First-principles data

At the r2SCAN+rVV10 level, C11H18Cl2N4OPdS (P-1) shows a hole effective mass at 3° from the b axis of 29 m_e.
According to r2SCAN, GaO4Zn3 (I-42m, No. 121) has a VLT (10 nm film) of 98 %, a width of the hyperbolic region of 0.00 eV and an absorptive part ε2 of the interband dielectric function averaged from 800 to 2500 nm of 0.09.